{"compound": "baddeleyite (ZrO2)", "system": "(Ge_Zr + Nb_Zr) complex, charge -2, spin 1/2, about C1 symmetry, nucleus: O with 1 Nb at 2.02 Å and 2 Zr at 2.11 to 2.16 Å, 2.02 Å from the atom with the most spin", "method": "PBEsol on HSE06 geometries", "a_iso(¹⁷O) [MHz]": 3.83, "¹⁷O dipolar hyperfine coupling T (A∥ = a_iso + 2T) [MHz]": -3.38, "spin density integrated over the atom's Voronoi cell [electrons]": 0.033}
{"compound": "Ge4Se3S", "space_group": "P-1", "system": "Co_Ge defect, an ordered alloy, on the 2i site with 1 S + 2 Se neighbours at a mean 2.53 Å, with the pure elements as reservoirs", "method": "rev-vdW-DF2 with HSE06 band edges", "remark": "not checked against measurements", "defect formation enthalpy with the Fermi energy at midgap [eV]": 1.26, "thermodynamically stable charge state at E_F = E_VBM + E_g/2 [e]": -1}
{"compound": "Lu-doped polar orthorhombic Hf0.5Zr0.5O2 (Pca2₁) with Lu on 6.25% of cation sites and charge-compensating vacancies on 1.56% of O sites", "system": "(111) film at -2% biaxial strain, one quasi-random Hf15Zr15Lu2O63 cell, lowest unconstrained path found for polarization reversal in 32 formula units", "method": "DFT-LDA", "remark": "not checked against measurements", "polarization switching barrier [meV per formula unit]": 33.1}
{"compound": "non-crystalline In-Ga oxide of metal composition In:Ga = 3:1", "system": "O atom (bonded to 3 In and 1 Ga; 2.82 Å from the defect) at interstitial H (charge -1; as a hydroxyl; nearest metals Ga at 2.4 Å, In at 2.6 Å, In at 2.7 Å, In at 2.8 Å and In at 2.9 Å)", "method": "r²SCAN", "remark": "such values missed their lab check; a learned potential made the glass; metals trap two of the electrons, and in HSE06 such forms are almost never as stable as charge +1; includes a lasting rearrangement of the glass; the sign means little, as η is near 1", "C_Q(¹⁷O) [MHz]": -1.96, "EFG tensor asymmetry": 0.90}
{"compound": "solid Os(C14H15)(C5Me5) (C14H15 has SMILES Cc1c2c(c(C)[c-]3cccc13)CCC2)", "system": "molecular crystal, space group P-1, 2 formula units per primitive cell, hypothetical packing copied from the Ru analogue", "method": "rev-vdW-DF2", "remark": "this method missed its lab check on differences between like compounds; melting and decomposition are ignored; this method overstates metal-organics' vapor pressures, on average over tenfold; this functional's sublimation energies depend on the pseudopotentials", "log10 vapour pressure (Pa) at 25 °C": -5.8, "log10 vapour pressure (Pa) at 125 °C": 0.0, "log10 vapour pressure (Pa) at 175 °C": 2.0, "log10 vapour pressure (Pa) at 225 °C": 3.5, "sublimation temperature at 1 Torr vapor pressure [K]": 452}
{"compound": "hexacoordinate site on the (01-12) face of GaF3", "system": "reaction Ga(Me2amd)* + F* + H(Me2amd)(g) → Ga(Me2amd)2* + HF(g) (Me2amd = N,N'-dimethylacetamidinate) at a top Ga atom (originally bonded to 6 F), 2.01 nm² cell", "method": "ωB97M-V//r²SCAN+rVV10", "remark": "not checked against measurements; a state may be metastable", "reaction energy of the ligand's uptake [eV]": 0.30}
{"compound": "amorphous In-Ga oxide (In:Ga = 1:5)", "system": "O atom (bonded to 2 Ga; 2.79 Å from the defect) at an O vacancy holding one H (charge -1; as H on metal; the missing O was bonded to 1 In and 2 Ga; nearest metals In at 1.8 Å, Ga at 2.0 Å, Ga at 2.2 Å, Ga at 3.3 Å and Ga at 3.5 Å)", "method": "r²SCAN", "remark": "not checked against measurements; a learned potential made the glass; metals trap two of the electrons, and in HSE06 such forms are almost never as stable as charge +1; without the cell's charged background, about 0.2 eV higher per unit of positive charge; with the core hole its sign may differ", "initial-state chemical shift of the O 1s binding energy from its mean in the defect-free film [eV]": -0.21, "O 1s BE shift (initial state only, same atom, defective minus pristine) [eV]": 0.15}
{"compound": "In-Ga-Zn oxide (amorphous, 2:3:1 metal atomic ratio)", "system": "O atom (of those within 4 Å) whose 1s level changes most at interstitial H (charge -1)", "method": "r²SCAN ΔSCF", "remark": "not checked against measurements; a learned potential made the glass; some sites aren't minima in HSE06; some sites include a lasting rearrangement of the glass; most sites probably have a lower form", "1-standard-deviation spread of the O 1s XPS chemical shift over 32 sites [eV]": 0.41}
{"compound": "zinc-blende SiGe", "system": "Mn_Si defect, an ordered alloy, charge +1, spin 1, about Td symmetry", "method": "HSE", "remark": "may be spin-contaminated", "net spin magnetization summed over all Ge sites [electrons]": -1.55, "net spin magnetization summed over all Mn sites [electrons]": 4.19, "net spin magnetization summed over all Si sites [electrons]": -0.64}
{"compound": "NH2/H-terminated AlN(10-10) (one NH2 on each surface Al, one H on each surface N)", "system": "band of the antisymmetric N-H stretch of weakly hydrogen-bonded NH2 bonded to Al (2 modes per cell) at the reacting site after the step N-H* + N-Hf(NH2)3* → (N)2Hf(NH2)2* + NH3 (earlier: HfCl4 binds at N-H and loses Cl as HCl, then NH3 replaces the grafted group's Cl with NH2, releasing HCl (three times)), 0.9 nm² cell", "method": "GGA-PBEsol", "remark": "the product may have lower forms", "intensity-weighted band center in the harmonic approximation [1/cm]": 3484}
{"compound": "non-crystalline In-Zn oxide of metal composition In:Zn = 1:3", "system": "Zn atom (bonded to 4 O; 3.52 Å from the defect) (the lower in shift of 2 such) at interstitial H (charge -1; as a hydroxyl; nearest metals Zn at 2.2 Å, Zn at 2.4 Å, Zn at 2.5 Å, Zn at 2.5 Å and Zn at 2.6 Å)", "method": "r²SCAN", "remark": "not checked against measurements; a learned potential made the glass; it may ionize in a larger cell; metals trap two of the electrons, and in HSE06 such forms are almost never as stable as charge +1; without the cell's charged background, about 0.2 eV higher per unit of positive charge; with the core hole its sign may differ", "initial-state chemical shift of the Zn 1s binding energy from its mean in the defect-free film [eV]": 0.12, "Zn 1s BE shift (initial state only, same atom, defective minus pristine) [eV]": 0.19}
{"compound": "non-crystalline In-Zn oxide of metal composition In:Zn = 5:1", "system": "O atom (bonded to 3 In and 1 Zn; 2.52 Å from the defect) at interstitial H (charge -1; as H on metal; nearest metals In at 1.8 Å, In at 1.9 Å, In at 2.1 Å, Zn at 3.1 Å and In at 3.4 Å)", "method": "r²SCAN", "remark": "not checked against measurements; a learned potential made the glass; the structure isn't a minimum in HSE06; usually not the lowest form at this charge; without the cell's charged background, about 0.2 eV higher per unit of positive charge; with the core hole its sign may differ", "initial-state chemical shift of the O 1s binding energy from its mean in the defect-free film [eV]": -0.02, "O 1s BE shift (initial state only, same atom, defective minus pristine) [eV]": -0.06}
{"compound": "MgZn7Se8", "space_group": "F-43m", "system": "Nb_Zn defect, an ordered alloy, on the 4b site with 4 Se neighbours at a mean 2.47 Å", "method": "DD-RSH-CAM", "remark": "less sure for a partly filled d or f shell; a charge may not be stable", "E(3+/2+) - E_VBM [eV]": 0.19, "E_CBM - E(3+/2+) [eV]": 3.01}
{"compound": "unmodified silver (111)", "system": "ordered monolayer of the carboxylic acid C13H10O2 (R-COOH → RCOO* + ½ H2, R = biphenyl-4-yl), 3.97 molecules per nm², 2 per cell", "method": "r²SCAN+rVV10 on rev-vdW-DF2 geometries", "remark": "not checked against measurements", "reaction energy per molecule relative to the uncoated surface and gas-phase molecules (negative = favorable) [eV]": -1.13, "work function of the bare surface [eV]": 4.53}
{"compound": "cubic Y2O3", "space_group": "Ia-3", "system": "Ge on Y's site next to a vacancy of Y, charge -1, spin 1/2, on the Y site with 6 O at a mean 2.28 Å and the Y site with 6 O at a mean 2.28 Å, about C1 symmetry, nucleus: Y with 6 O at 2.24 to 2.33 Å, 5.05 Å from the atom with the most spin", "method": "HSE", "remark": "this charge is never the stable one; the isotropic part lacks core polarization", "smallest-magnitude principal value of the ⁸⁹Y hyperfine tensor [MHz]": -0.31, "⁸⁹Y hyperfine A-tensor eigenvalue of second-largest magnitude [MHz]": -0.31, "yttrium-89 principal hyperfine coupling of greatest magnitude [MHz]": -1.16}
{"compound": "non-crystalline Ga-Zn oxide of metal composition Ga:Zn = 5:1", "system": "O atom (bonded to 1 Ga and 2 Zn; to 2 Ga and 2 Zn without the defect; 2.65 Å from the defect) at an O vacancy (charge +2; the missing O was bonded to 3 Ga and 1 Zn; nearest metals Ga at 1.9 Å, Ga at 2.3 Å, Zn at 2.5 Å, Ga at 2.8 Å and Ga at 3.0 Å)", "method": "r²SCAN", "remark": "not checked against measurements; a learned potential made the glass; includes a lasting rearrangement of the glass; without the cell's charged background, about 0.2 eV higher per unit of positive charge; with the core hole its sign may differ", "initial-state chemical shift of the O 1s binding energy from its mean in the defect-free film [eV]": -0.36, "O 1s BE shift (initial state only, same atom, defective minus pristine) [eV]": -0.23}